S-site-doped 2H-WS₂ (P63/mmc) with an atomic ratio Ge/(S + Ge) of 2.08% (7.7×10²⁰ cm⁻³) (bulk van der Waals crystal, ordered neutral dopants, lattice fixed at undoped-host r2SCAN+rVV10 values, 3m site, without spin-orbit coupling) was studied in LAK on r2SCAN+rVV10 geometries (remark: not checked against measurements; another form is close in energy, and other methods may prefer it), where its calculated VBM-referenced mean energy of the in-gap impurity band (IB) for minority spin equals 0.21 eV, its calculated lower edge of the minority-spin impurity band in the gap relative to the VBM equals 0.16 eV, its calculated top of the minority-spin in-gap impurity band relative to the VBM equals 0.31 eV, its occupied fraction of the minority-spin impurity band in the gap equals 1 %, its Ge contribution to the minority-spin impurity band in the band gap equals 16 % and its combined contribution of the sites adjacent to the Ge dopant to the spin-minority defect band in the gap equals 43 %.